Ge(100)-(2×1), with one H on each dimer atom, surface Ge atom (bonded to H and 2 Ge, and to O of the adsorbate; level with the adsorbate-free surface's top heavy atom) beside reacted RuO4 (split into GeHO3Ru (with GeH from the slab, on Ge) and O (on Ge)), coverage 0.78 per nm² | PBEsol ΔSCF on r²SCAN+rVV10 geometries (remark: its lab check passed, but had no case like this; a 3p hole stands in for the 3d one; other products may be lower) | Ge 3d5/2 core-level binding energy (CLBE, from the surface's pre-adsorption vacuum level, aligned to one measured peak): 34.16 eV | Ge 3d5/2 CLS relative to the substrate component: 0.45 eV